Simulation summary

Calculations on TiReS$_{2}$Se$_{2}$ (No. 160) with PBE+D3(BJ) yield an atomic volume of 18.6 Å³/atom.